Computed values

HSEsol run on SnMgSr (Pnma, orthorhombic), (010) facet, 9.7 Å film finished: electron affinity = 2.86 eV
DFT (PBEsol) run on GaZn2LaGe (Imm2, orthorhombic), (010) facet, 8.6 Å film finished: electron work function = 3.94 eV
r2SCAN meta-GGA run on Ge2C (I-4m2), (100) surface, 3.5 Å film finished: electron work function = 4.71 eV
PET-OMat-S (machine-learned potential) run on MgMnPd14 (P4/mmm), neutral Pd vacancy (site 2 of 5), 32-atom cell, from the pure elements finished: E_form = 0.95 eV